Benchmark for YRh3 (P63/mmc)

Band gap. Calculations give 0.00 eV with r2SCAN+rVV10, 0.00 eV with HSE06 hybrid DFT and 0.00 eV with r2SCAN meta-GGA. Measurements give 0 eV (CeNi3 type, a metal, no gap).